Simulation summary

DFT (PBE) predicts that aluminum niobate (AlNbO$_4$) [Cmmm] (under biaxial strain of +2% in the (001) plane) has a hole eff. mass (directional harmonic avg.) of 1.843 m_0, a strain energy E$_s$ of 9.368 meV per atom and a direction-averaged in-plane stress σ$_{ip}$ (positive for tension) of 7.199 GPa.